First-principles data

When the reaction O-H* + Ru(cymene)(chd) → O-Ru(cymene)(chd·H)* (Ru(cymene)(chd) = (1,3-cyclohexadiene)(p-cymene)ruthenium) at a full inhibitor layer of (dimethylamino)trimethylsilane (bound by SiMe3(NMe2) + H* → SiC3H9* + C2H7N; 2.8 per nm²), less one molecule per cell, on a-SiO2 (4.1 OH/nm²) (simulation cell cross-section 1.45 nm²) is calculated with r2SCAN+rVV10 (remark: not checked against measurements; an unconfirmed saddle; one patch of a glass that a learned potential made; the slab has a lower form), the E_TS relative to the separated reactants is 0.31 eV, the ΔE‡ (from the adsorbed state) is 1.21 eV and the increase in TS energy caused by the inhibitor, relative to the uninhibited surface, each at its best site is 0.94 eV.